adsorbate-free Pd (111) facet, Si atom (in Cl2Si; bonded to 2 Cl, and to 3 Pd of the surface) of reacted SiH2Cl2 (split into Cl2Si (on Pd) and 2 × H (on Pd)), θ = 0.95 nm⁻² | r2SCAN on r2SCAN+rVV10 geometries (remark: other products may be lower) | net Bader charge of the silicon atom in the ground state 2.11 e | final-state partial charge on Si from Bader analysis, including the charge of the core hole 1.16 e | number of electrons gained by the adsorbate on core-hole formation from Bader analysis, which overestimates the charge transfer 1.52
a free-standing (011) film of 8 cation layers cut from polar orthorhombic (Pca21) Hf0.5Zr0.5O2, polar axis c, Hf and Zr in alternate planes, with 1 × (NH2⁻ added on the positive face and H⁺ added on the negative face) per 37 Å² cell | r2SCAN on r2SCAN+rVV10 geometries (remark: not checked against measurements; the bare film is only metastable) | NH3 adsorption energy per pair of charges placed on the faces, relative to the clean slab (negative if exothermic) -2.166 eV
intermediate in the gas-phase ligand metathesis WOF4 + TiCl4 → WOClF3 + TiCl3F, singlet, with both the reactant and the product bonds | ωB97X-D3(BJ) | entropy difference ΔS vs. free reactants (298 K, 1 bar) -158.0 J/(mol K) | overall charge on the first reactant's atoms by Hirshfeld (stockholder) partitioning -0.02 e
non-crystalline In–Ga–Zn oxide with [In]:[Ga]:[Zn] = 1:4:1, O atom (neighbours Ga at 1.82 Å (which has 4 O), Ga at 1.87 Å (4 O), Ga at 2.19 Å (5 O); 2.62 Å from the defect) at an O vacancy (charge +2; the missing O was bonded to 2 Ga and 1 Zn; nearest metals Ga at 1.6 Å, Ga at 2.4 Å, Zn at 2.7 Å, Ga at 3.0 Å and Ga at 3.5 Å) | r2SCAN with a full core hole (remark: such values missed their lab check; a learned potential made the glass; includes a lasting rearrangement of the glass) | O K-edge NEXAFS onset shift referenced to the same atom without the defect 0.27 eV | defect-induced shift of the same atom's O K-edge absorption centroid 0.11 eV
O vacancy in the near-interface region of amorphous SiO2 on a single MoS2 layer, 3.2 Å into the amorphous SiO2 from interface 1, total charge 0, reaction: Si-Si + H2 → Si-H + H-Si | HSE06+D3(BJ) (remark: one path at one site in one model; may include a change elsewhere in the stack; not checked against measurements) | relative energy of the initial state (zero: separated neutral site and H2 gas molecule) -0.14 eV | transition-state energy relative to the isolated neutral site and gas-phase H2 2.14 eV | relative energy of the final state (zero: separated neutral site and H2 gas molecule) -0.97 eV
gallium antimonide (F-43m), uniaxial tension along [111] superimposed on a constant hydrostatic pressure of 4 GPa, other stress components relaxed, stress and strain relative to the hydrostatic state | RPBE (remark: not checked against measurements) | ideal tensile strength (first maximum of the true stress) 11.8 GPa | ε_eng at peak tensile stress 22.5 %
beta-silicon nitride, (Al_{Si} + H_{i}) complex, net spin moment: 0 μB for charge 0, 1 μB for charge -1, metastable defect configuration for charge 0 | hybrid DFT (HSE06) (remark: a lower electronic state was found; one charge is never the lowest (negative U); one vibration describes it poorly; from an extrapolated curve; such values missed their lab check) | Huang–Rhys factor S for relaxation in charge state -1 from the geometry of charge state 0 39
gas-phase protolysis Sc(MeCp)3 + HCOOH → Sc(HCOO)(MeCp)2 + MeCpH, MeCpH: 1-methylcyclopentadiene | ωB97X-D3(BJ) | length of the newly formed Sc–O bond in the first product 2.19 Å | Mayer bond order between the newly bonded Sc and O atoms in the first product 1.06 | Hirshfeld partial charge on the Sc atom of the first product 0.43 e | interatomic distance R(H-C) of the newly created bond in the second product 1.11 Å | H–C Mayer bond order in the second product (new bond) 0.92
bixbyite indium oxide, Mo_{In}, charge +2, spin 1/2, on the In site with 6 O at a mean 2.19 Å, about C2 symmetry, nucleus: In with 6 O at 2.17 to 2.22 Å, 5.12 Å from the atom with the most spin | PBEsol on HSE06 geometries | NQCC of ¹¹⁵In -81.9 MHz | site spin magnetisation (Voronoi-cell integration) 0.002 electrons
hydroxylated m-HfO2(-111) with terminal and bridging OH coverages of 2.3 and 2.3 nm⁻², surface Hf atom (bonded to 6 O, and to S of the adsorbate; 1.6 Å below the adsorbate-free surface's top heavy atom) beside reacted COS (turned into CHO2S (with OH from the slab, on Hf)), θ = 0.76 nm⁻² | r2SCAN+rVV10 (remark: other products may be lower) | d_min(Hf–O) 2.07 Å | longest Hf–O bond 2.24 Å | surface–adsorbate Hf–S bond length 2.80 Å
carbon (Fd-3m), Hg_{C}, charge -1, spin 1/2, about C3v symmetry, nucleus: C with 4 C at 1.52 to 1.55 Å, 2.28 Å from the atom with the most spin, mean of 3 alike | hybrid DFT (HSE06) | isotropic HFCC for ¹³C 33.2 MHz | ¹³C anisotropic hyperfine parameter b (A∥ = a + 2b) 3.98 MHz | site spin magnetisation (Voronoi-cell integration) 0.032 electrons | s-projected spin magnetization within the atom's PAW sphere 0.005 electrons | integrated p spin density inside the atomic PAW sphere 0.019 electrons
Pt(CH3)2(CO)2 adsorbed on Si-terminated PtSi(011) (axes b < a < c) precovered with 3.8 N(CH3)2 per nm², 1.58 nm² of surface per periodic cell | rev-vdW-DF2 | shortest interfacial Pt–Si bond, adsorbate Pt to surface Si 2.38 Å | minimum Pt-Pt bond length between adsorbate and surface 3.08 Å | shortest interfacial C–Si bond, adsorbate C to surface Si 1.95 Å | maximum Pt-C bond length within the adsorbate 2.16 Å | maximum C-O bond length within the adsorbate 1.20 Å